First-principles data

HSE06@PBE gives Mg$_{3}$SeTe$_{2}$ (I-4m2, no. 119) a calculated widest gap in the density of states around E$_{F}$ of 3.004 eV and a calculated ε(lowest unoccupied) − ε(highest occupied) of 3.004 eV.

PBE predicts that silicon-site antimony (Sb$_\text{Si}$) in 3C-SiC (F-43m, no. 216) (1/16 substitution) (remark: doubtful: it includes the strain energy of another functional's geometry) has an energy of substitution of 4.18 eV.

LDA gives the (100) Mo$_{3}$TiCN surface (Imm2, no. 44) (thickness t = 8.5 Å) a mean density of states in a window of roughly ±0.2 eV centred on E$_{F}$ of 0.792 states/eV per atom.

PBE predicts that B2 RhAl (Pm-3m) has an a-axis length of 3.010 Å, a calculated density of 7.912 g/cm^3, an average nearest-neighbor distance ⟨d$_{NN}$⟩ of 2.606 Å and a shortest interatomic distance of 2.606 Å. Experimentally, RhAl (Pm-3m) has a = 2.986 Å (CsCl type) and a density of 8.1 g/cm³ (X-ray).

PBEsol gives iron-site nickel (Ni$_\text{Fe}$) in Fe$_{2}$TaSc (Fm-3m, no. 225) (1/16 substitution) an a-axis length of 6.062 Å, an average distance from the dopant site to its 8 nearest neighbors of 2.638 Å and a change in average atomic volume of 0.319 %.

PBE+D3(BJ) gives Fe2PBr (P4mm) a lowest optical-branch frequency at the BZ center (negative for an imaginary mode) of 115.9 cm-1.

r2SCAN predicts that Si$_{2}$CGe (R3m, no. 160) has a mean density of states in a window of roughly ±0.4 eV centred on E$_{F}$ of 0.080 states/eV per atom.

PW91 predicts that silicon-site antimony (Sb$_\text{Si}$) in ordered CoSi$_{0.25}$Ge$_{0.75}$ (R3, no. 146) (1/4 substitution) (remark: doubtful: it includes the strain energy of another functional's geometry) has an energy of substitution of 1.73 eV.

r2SCAN predicts that C substituting for N in Al3NP2 (P3m1) (1 in 4) has an a-axis length of 3.578 Å, a c-axis length of 9.127 Å, a ⟨d$_{NN}$⟩ at the dopant site of 1.937 Å and a change in average atomic volume of 0.093 %.

SevenNet-l3i5+D3(BJ) (machine-learned potential) gives potassium-site barium (Ba$_\text{K}$) in MgKP (Cmme, no. 67) (-4.5% biaxial strain in the (110) plane (indexed on the ordered cell), 1 in 8) an energy of substitution of -0.72 eV.

PET-OMat-S (machine-learned potential) predicts that the (001) surface of Ir2Pd3 (Immm) (6.8 Å film) has a surface formation energy of 1.64 J m⁻².

r2SCAN predicts that the (100) NbTiO$_{4}$ surface (Imm2, no. 44) (thickness t = 3.9 Å) (remark: doubtful: it includes the strain energy of another functional's geometry) has a surface formation energy of 0.55 J m⁻².

LDA gives ordered Hf$_{0.5}$Zr$_{0.5}$Se$_{2}$ (C2/m, no. 12) (remark: doubtful: it includes the strain energy of another functional's geometry) an E$_{form}$ of -1.33 eV per atom.

PBEsol predicts that oxygen-site nitrogen (N$_\text{O}$) (site 5 of 5) in matteuccite (NaH$_{3}$SO$_{5}$) (10% N doping) has an a-axis length of 7.800 Å, a lattice parameter b of 8.000 Å, a c-axis length of 7.776 Å, an average distance from the dopant site to its 2 nearest neighbors of 1.046 Å and a change in average atomic volume of 1.089 %.

LDA gives silicon-site germanium (Ge$_\text{Si}$) in low quartz (SiO$_{2}$) (1/9 substitution) (remark: doubtful: it includes the strain energy of another functional's geometry) an energy of substitution of 3.74 eV.

r2SCAN predicts that the (001) surface of CoB (Pnma) (5.8 Å film) has a workfunction of 5.15 eV.

PBE gives Ge substituting for Si in La2FeCoSi2 (P-4m2) (1 in 8) an a-axis length of 4.046 Å, a c-axis length of 7.377 Å, an average distance from the dopant site to its 4 nearest neighbors of 2.412 Å and a change in average atomic volume of 0.413 %.

PBE gives In$_{2}$Zn$_{2}$CdO$_{6}$ (R3m, no. 160) an a-axis length of 3.493 Å and a c-axis length of 43.67 Å.

PBE gives the (010) TiSi2-type TiGe$_{2}$ surface (thickness t = 6.4 Å) a surface formation energy of 1.19 J m⁻².

PBE gives N substituting for O (site 1 of 4) in CdZn3O4 (P3m1) (25% N) an a-axis length of 3.308 Å, a c-axis length of 11.17 Å, an average distance from the dopant site to its 4 nearest neighbors of 2.002 Å and a change in average atomic volume of -0.949 %.

PBE gives Ge substituting for B in InBP2 (P-4m2) (1 in 8) an a-axis length of 3.675 Å, a c-axis length of 5.579 Å, an average distance from the dopant site to its 4 nearest neighbors of 2.503 Å and a change in average atomic volume of 4.244 %.

LDA predicts that the neutral oxygen vacancy (V$_\text{O}$) in Nb$_{2}$OC (Imm2, no. 44) (36-atom supercell) has a calculated ε(lowest unoccupied) − ε(highest occupied) of 0.000 eV.

MACE-MPA-0 (machine-learned potential) predicts that AlIn$_{2}$PAs$_{2}$ (P3m1, no. 156) has a lowest optical-branch frequency at the BZ center (negative for an imaginary mode) of 49.89 cm-1.

PBEsol gives a neutral Sn vacancy in Sn3Ge3N8 (P-6) (28-atom cell, from the pure elements) (remark: doubtful: it includes the strain energy of another functional's geometry) an E$_{f}$ of 7.53 eV.